Computed values

formula; space group; case; method; remark; result
Rb3PdNb4(PO4)8; P1; -; PBEsol; the magnetic order is undecided; net magnetic moment 0.0 μB/atom
Cu2Al2Te3Se; C2; -; r2SCAN+rVV10; -; formation energy -0.5 eV/atom
tetragonal TiPt8; I4/mmm, No. 139; (301) face; r2SCAN; -; surface energy 1.9 J/m2
MgZn3S4; P-43m; -; r2SCAN; -; "density 3.56 g/cm³; energy above competing phases 19 meV/atom; cohesive energy 3.38 eV/atom"
Fe5CoAl6; P2/m; (001) surface; r2SCAN; -; surface energy 1.9 J/m2
Ti2SiC MAX phase; -; -; r2SCAN, harmonic; -; "lowest optical phonon at Γ (negative if imaginary) by r2SCAN 121 cm⁻¹; highest phonon at Γ without the LO shift by r2SCAN 632 cm⁻¹; lowest phonon among the waves that double the cell (negative if imaginary) by r2SCAN 74 cm⁻¹; most imaginary phonon (negative, or 0 if there is none) by r2SCAN 0 cm⁻¹; top of the phonon spectrum by r2SCAN 684 cm⁻¹; mean phonon frequency by r2SCAN 356 cm⁻¹"
Bi3Cu4InW8O32; P-1; -; r2SCAN; -; formation energy -1.9 eV/atom
monoclinic Pb2(PO4)I; P21/c, No. 14; -; r2SCAN; -; formation energy -1.8 eV/atom
Ba3Ta2O8; R-3m; -; r2SCAN; -; "density 6.59 g/cm³; energy above competing phases 51 meV/atom; cohesive energy 6.68 eV/atom"
tetragonal CaPbTe2; P4/mmm, No. 123; neutral missing Pb atom; r2SCAN+rVV10 with the RPA's correction; -; energy of a vacancy of Pb with the RPA's correction 2.35 eV
tetragonal ZrSiO4; I41/amd, No. 141; -; r2SCAN+rVV10; -; "elongation of the equilibrium shape 1.39; flatness of the equilibrium shape 1; share of the equilibrium shape on its main form of face 51 %; mean surface energy of the equilibrium shape 1.55 J/m²; formation energy of a 5 nm particle -3.340 eV per atom; sphericity of the equilibrium shape 0.90"
monoclinic CsAsSe3; P21/c, No. 14; -; r2SCAN+rVV10; -; net magnetic moment 0.0 μB/atom